Calculated properties

Within DFT-LDA, YZn2 [P-62m] is found to have a V/N of 18 Å^3/atom.
Pb3O4 [Pbam] (+0.75% biaxial strain in the (100) plane) was studied in mBJ, where its computed lowest direct band-gap energy E_dir equals 2.300 eV.
Within HSE, PbPtS3Se [No. 12] is found to have a computed lowest direct band-gap energy E_dir of 0.618 eV.
Within HSE12s, AsB4N2P [No. 6] (remark: doubtful) is found to have a computed band-gap energy of 0.5 eV.
Within optB88-vdW, Cl6Cs2KLu [No. 225] is found to have a computed lowest direct band-gap energy E_dir of 5.210 eV.
Within r²SCAN, Hg4MgS4Se [No. 160] (under biaxial strain of +1.6% in the (0001) plane) is found to have a V/N of 26 Å^3/atom.
Within r²SCAN, Hf4InMgN2 [No. 187] is found to have a V/N of 17 Å^3/atom.
Within r²SCAN, zinc-blende BP [F-43m] (-1% uniaxial strain along [110]) is found to have a strain energy of 1.486 meV/atom and a longitudinal stress in uniaxial tension (+) or compression (−) of -4.116 GPa.
GaGeSi2 [No. 160] was studied in LDA (VWN), where its DOS within ~0.2 eV of EF equals 0.384 states/eV per atom and its average band velocity magnitude at EF equals 10.09 10⁵ m/s.
Ca2Zn5O7 [R3m] was studied in PET-MAD-S 1.6 (machine-learned potential), where its V/N equals 13 Å^3/atom.
Within PET-MAD-S 1.6 (machine-learned potential), La2NSc2Sn2 [No. 139] is found to have a lowest optical-branch frequency at the BZ center (negative for an imaginary mode) of 68.28 cm-1.
Within HISS, Sn5S2Se2Te [R3m] is found to have a computed lowest direct band-gap energy E_dir of 0.481 eV.
Within TASK, NaCaP [P-62m] is found to have a conduction-band effective mass of 0.43 mₑ.
Within GGA-PBEsol, In5AlAs6 [R3] is found to have a c44 of 22.69 GPa, a Voigt-Reuss-Hill Poisson ratio ν_VRH of 0.294, an empirical Vickers hardness estimate of 4.140 GPa, an aggregate compressional wave velocity VP of 4.193 km s⁻¹, an isotropic aggregate VS of 2.264 km s⁻¹ and a θD from elastic constants of 250.2 K.
Within GGA-PBEsol, AgPSe [Pnma] is found to have a bulk modulus B0 of 59 GPa.
Within optB86b-vdW, Cs2MgPbSe4 [No. 121] is found to have a heat of formation of -0.9 eV/atom.
Within SevenNet-0 (machine-learned potential), CsO8S2Sc [No. 164] (remark: without LO-TO splitting) is found to have a top zone-centre optical mode of 1203 cm-1.
ordered Sn0.5Si0.5O2 [No. 31] was studied in r²SCAN (remark: without LO-TO splitting), where its top zone-centre optical mode equals 892 cm-1.
Within WC, CoSn2 [Fm-3m] (-0.5% biaxial strain in the (001) plane) is found to have a DOS within ~0.2 eV of EF of 0.571 states/eV per atom, an average band velocity magnitude at EF of 5.685 10⁵ m/s, a strain energy of 0.554 meV/atom and an average in-plane stress (σxx + σyy)/2 (tensile > 0) of -0.974 GPa.
BrGaI2 [No. 8] was studied in r²SCAN+D3(BJ) (remark: without LO-TO splitting), where its top zone-centre optical mode equals 299 cm-1.
Within HSE, AlIn2N3 [No. 164] (at a pressure of 6 GPa) is found to have a computed lowest direct band-gap energy E_dir of 2.539 eV.
ordered CdTe0.25S0.75 [No. 215] was studied in PET-OMAD-S (machine-learned potential), where its formation energy referenced to the F-43m phases of CdTe and CdS equals 28.92 meV/atom.
H6INa [No. 166] was studied in HSE, where its computed band-gap energy equals 1.0 eV.
Within HSE, Cu2MnSe4Si [No. 121] (under biaxial strain of -0.8% in the (001) plane) is found to have a strain along the (001) plane normal of 1.004 %.